DFT results

According to DFT (PBEsol), ordered In₀.₇₅Ga₀.₂₅P (space group Pm) has a heat of formation of -0.24 eV per atom.

At the DFT (PBEsol) level, AlB2P2As (space group Imm2) shows a minimum optical phonon frequency ω_min at the Γ point (imaginary modes negative) of 107.1 1/cm.